Compound, Space group, Case, Method, Remark, Result
isolated neutral Kr–Re atom pair, -, "lowest electronic state found, head-on collision, by centre-of-mass energy", scalar-relativistic Hartree-Fock, "not checked against measurements; lacks spin-orbit coupling, which matters here", classical turning point at 1 eV 2.761 angstrom; classical turning point at 3 eV 2.262 angstrom; classical turning point at 10 eV 1.842 angstrom; classical turning point at 30 eV 1.522 angstrom; classical turning point at 100 eV 1.201 angstrom
low quartz (SiO2), -, "Cu_i, net spin 1 μB at charge 0 and 0 μB at charge -1, in a metastable form at charge -1", HISS + one-dimensional multiphonon theory with HSE06 coupling, "one charge is never the lowest (negative U); such values missed their lab check badly, and real capture can be far faster", "electron trapping cross-section at 300 K, direct multiphonon mechanism, trap charge 0 before capture 2.4e-14 cm²"
zinc-blende GaP, "F-43m, cubic", "P_i, charge 0, spin 1/2, about Cs symmetry, nucleus: P with 1 P at 2.10 Å and 3 Ga at 2.31 to 2.41 Å, 2.1 Å from the atom with the most spin", r2SCAN on HSE06 geometries, the isotropic part lacks core polarization, isotropic hfcc a(³¹P) 33.5 MHz; ³¹P anisotropic hyperfine coupling constant b (A∥ = a + 2b) 51.5 MHz
a-InGaZnO4, -, "O atom (bonded to 3 In and 1 Ga; 3.61 Å from the defect) at interstitial H (charge -1; as H on metal; nearest metals Zn at 1.6 Å, Zn at 1.8 Å, In at 2.7 Å, In at 2.7 Å and Zn at 3.2 Å)", DFT-r2SCAN, such values missed their lab check; a learned potential made the glass; usually not the lowest form at this charge; includes a lasting rearrangement of the glass, ¹⁷O NMR quadrupolar coupling parameter C_Q -1.32 MHz; electric field gradient asymmetry parameter 0.38
free-standing (-101) slab of monoclinic (P21/c) ZrO2 with 6 cation layers, -, bare, r2SCAN+rVV10, not checked against measurements, "effective CN in cation plane 1, numbered from the surface inward and averaged over both faces 4.8; effective CN in cation plane 2, numbered from the surface inward and averaged over both faces 6.8; effective CN in cation plane 3, numbered from the surface inward and averaged over both faces 7.0"
monoclinic HfO2, -, "F_O-H_i, charge -2, on the O site with 4 Hf at 2.14 to 2.25 Å, atom: Hf with 1 H at 2.02 Å, 6 O at 2.06 to 2.33 Å and 1 F at 2.31 Å, 2.0 Å from the defect", PBEsol ΔSCF on r2SCAN geometries, "such values missed their lab check, which had only other elements; the frozen core may make Hf's shifts 10 to 20% too large", Hf 4f core-level shift relative to the perfect crystal -1.25 eV
gas-phase dissociation c-C4F8O → C4F7O (SMILES F[C]1OC(F)(F)C(F)(F)C1(F)F) + F, -, parent molecule: octafluorotetrahydrofuran, r2SCAN-D4//ωB97X-D3(BJ), not checked against measurements, ΔE_diss(0 K) 5.04 eV
cubic SrTiO3, "Pm-3m, cubic", Mo_Ti, DFT-HSE06, less sure for a partly filled d or f shell; a charge may not be stable; the host's gap is unsure, (2+/+) thermodynamic transition level above the valence band edge 2.49 eV; (2+/+) thermodynamic transition level below the conduction band edge 0.84 eV; (+/0) thermodynamic transition level above the valence band edge 2.72 eV; (+/0) thermodynamic transition level below the conduction band edge 0.62 eV; (0/-) thermodynamic transition level above the valence band edge 2.88 eV; (0/-) thermodynamic transition level below the conduction band edge 0.45 eV
bare β-Si3N4(0001), -, "surface Si atom (bonded to 3 N, and to Cl of the adsorbate; 0.3 Å below the adsorbate-free surface's top heavy atom; one of 2 alike) beside intact adsorbed SiCl4, coverage 0.67 per nm²", PBEsol ΔSCF on r2SCAN+rVV10 geometries, "its lab check passed, but had no case like this; the surface is metastable, as it has a lower form; at best metastable, as a reacted form is lower", "Si 2p3/2 core-level binding energy (CLBE, from the surface's pre-adsorption vacuum level, aligned to one measured peak) 106.98 eV; Si 2p3/2 binding energy shift relative to the substrate peak 0.25 eV"
SiH/Rh(111), -, 1.01 nm² cell, rev-vdW-DF2, -, φ (coverage 7.9 nm⁻²) 4.28 eV; layer-averaged Bader charge of the adsorbates at a surface density of 7.9 nm⁻² 0.84 e; φ (coverage 9.9 nm⁻²) 4.11 eV; layer-averaged Bader charge of the adsorbates at a surface density of 9.9 nm⁻² 0.81 e; φ (coverage 12.9 nm⁻²) 4.29 eV; layer-averaged Bader charge of the adsorbates at a surface density of 12.9 nm⁻² 0.62 e
vapor-phase HI addition to MoOF4 producing Mo(OH)F4I, -, -, transition-state theory with Eckart tunneling on r2SCAN-D4//ωB97X-D3(BJ), not checked against measurements; may be far slower at low pressure, log10 of the bimolecular rate constant in cm³/(molecule·s) at 100 °C (high-pressure limit) -25.4; log10 of the bimolecular rate constant in cm³/(molecule·s) at 200 °C (high-pressure limit) -22.9; log10 of the bimolecular rate constant in cm³/(molecule·s) at 300 °C (high-pressure limit) -21.2; log10 of the bimolecular rate constant in cm³/(molecule·s) at 400 °C (high-pressure limit) -19.9
(111) superlattice composed of the perovskites SrTiO3 and LaScO3, -, "1 and 1 cation planes in turn, stress-free", HSE06 on r2SCAN+rVV10 geometries, not checked against measurements, formation energy relative to 0.5 perovskite SrTiO3 + 0.5 perovskite LaScO3 13.1 meV per formula unit
wurtzite GaN, -, "Ti_i, net spin 0 μB at charge +4 and 1 μB at charge +3", DD-r2SCAN, an unsure charge correction; such values missed their lab check, photoluminescence linewidth at 0 K for recombination of a conduction-band electron with the defect in charge state +4 0.47 eV
MoP, P-6m2, "free-standing 1.12 nm thick (10-10) film, 8 atomic layers, unlike faces with the top one P-terminated, with 9.7 N atoms/nm² adsorbed in an ordered layer on the top face, 300 K, current along [1-210]", DFT-r2SCAN, not checked against measurements; the adsorbed layer is unstable against desorbing as molecules, ballistic conductance normalised to width 8.10 G₀/nm; G_ballistic/A 0.560 ×10¹⁵ S/m²; ratio of ballistic conductance per cross-sectional area to that of the bulk 0.934; conductivity relative to bulk at the same constant relaxation time 0.728; ballistic conductance normalized to the clean-film value in the same crystallographic direction 1.01
uncovered amorphous Al2O3 surface, -, "ligand transfer O* + NbF5 → O-NbF4* + F*, which hands F to a top Al atom (originally bonded to 3 O), 1.11 nm² cell", r2SCAN+rVV10, not checked against measurements; a higher saddle may lie on the way; a ligand has nearly transferred in the adsorbed state; one patch of a glass that a learned potential made; other bonds change too, reaction barrier with respect to the adsorbed reactant 0.50 eV; overall activation barrier (maximum energy increase from any state to a subsequent one) 0.50 eV
a-InZnO (In:Zn = 1:1), -, "O atom (bonded to 2 In and 1 Zn; to 3 In and 1 Zn without the defect; 3.77 Å from the defect) at interstitial H (charge -1; as H on metal; nearest metals Zn at 1.6 Å, Zn at 1.8 Å, In at 2.6 Å, In at 2.8 Å and Zn at 3.2 Å)", LAK on r2SCAN geometries, such values missed their lab check; a learned potential made the glass; usually not the lowest form at this charge; includes a lasting rearrangement of the glass, ¹⁷O NMR quadrupolar coupling parameter C_Q -3.04 MHz
9R Li, "R-3m, rhombohedral", r2SCAN structure, HSE06 + Boltzmann transport with a constant mean free path, the same calculation in r2SCAN missed its lab check, Hall carrier density at 295 K from the absolute value of the average Hall coefficient 6.02 ×10²² cm⁻³; μ_H/λ at 295 K (mean free path λ in nm) 1.05 cm²/(V s)
amorphous MoO3 with 4.1 OH/nm² (model of the native oxide on Mo), -, "reaction O-H* + HfCl4 → O-HfCl3* + HCl at a full inhibitor layer of acetic acid (bound by AcOH + OH* → C2H3O2* + H2O; 4.1 per nm²), less one molecule per cell,, 1.46 nm² cell, gas at 10 Pa", transition-state theory on rev-vdW-DF2//r2SCAN+rVV10, "not checked against measurements; a structure isn't fully relaxed; from a constrained structure, not a true saddle; one patch of a glass that a learned potential made; the reference layer relaxed to a lower form; the true top may be higher; with estimated vibrations", "log10 of the net turnover frequency in s⁻¹ at 150 °C, neglecting competing reactions 4.2; log10 of the net turnover frequency in s⁻¹ at 250 °C, neglecting competing reactions 4.0; log10 of the net turnover frequency in s⁻¹ at 350 °C, neglecting competing reactions 3.7"
gaseous MoOCl(NH2), -, name: amidochlorooxomolybdenum, binary-encounter-Bethe (BEB) theory on Hartree-Fock orbitals with an ωB97M-V threshold, not checked against measurements; Hartree-Fock's electronic state may differ from DFT's; a ground state's spin is unsure, total EI cross section (70 eV) 10.8 Å²; total EI cross section (100 eV) 10.8 Å²; total EI cross section (200 eV) 8.81 Å²; total EI cross section (500 eV) 5.31 Å²; total EI cross section (1000 eV) 3.25 Å²
Ni5Al3, Cmmm, "interstitial N, with the a axis shorter than b", RPBE, not checked against measurements, "formation energy relative to the most stable N site in the extreme Ni-rich limit, where a native defect has zero formation energy 0.00 eV; formation energy relative to the most stable N site in the extreme Al-rich limit, where a native defect has zero formation energy 0.00 eV; defect formation energy relative to the lowest-energy N site, with chemical potentials halfway between their extremes 0.00 eV"
electron ionization of gaseous W(CO)4(OH2) with neutral loss of W(CO)4 to leave H2O⁺ and 2 free electrons, -, -, r2SCAN-D4//ωB97X-D3(BJ), not checked against measurements, thermodynamic threshold (T = 0 K) 13.53 eV
electron-attachment-induced fragmentation of vapor-phase CH2(SiH3)2 into SiH3CH2SiH2⁻ and neutral H, -, "parent molecule: 1,3-disilapropane", PBE0-D3(BJ)//ωB97X-D3(BJ), not checked against measurements, thermodynamic threshold (T = 0 K) 2.35 eV
beta-Ga2O3, "C2/m, monoclinic", "C_i, net spin 1 μB at charge +3 and 0 μB at charge +2, in a metastable form at charge +3", HISS, one charge is never the lowest (negative U); such values missed their lab check, vertical photoluminescence energy for electron capture at charge +3 1.24 eV
SiC, P63mc, "interstitial Si at the Si core of the basal 90° Shockley partial, 4H polytype, Burgers vector 1/3⟨1-100⟩, line along ⟨11-20⟩, glide plane (0001), core structure: glide set, with the double-period reconstruction, one defect per 12.3 Å of line", DFT-r2SCAN, this method missed its lab check in Si, "binding energy to the dislocation (positive = attractive) for a mid-gap Fermi level, charge state +1 at the core and +2 in the bulk 4.29 eV; dislocation binding energy of the defect with charge +2, positive if attractive 3.92 eV; dislocation binding energy of the defect with charge +1, positive if attractive 5.10 eV; dislocation binding energy of the defect with charge 0, positive if attractive 4.96 eV"